zinc-blende gallium arsenide [F4̄3m, cubic], Cᵢ center, charge 0, spin 1, about Cs symmetry, nucleus: As with 4 Ga at 2.42 to 2.46 Å, 4.92 Å from the atom with the most spin, mean of 2 alike; r2SCAN on HSE06 geometries (remark: the isotropic part lacks core polarization; in a test radical the isotropic part was over 25% off the all-electron value); A_iso(⁷⁵As) 34.7 MHz; axial hyperfine interaction parameter b for ⁷⁵As (where A∥ = a + 2b) 5.34 MHz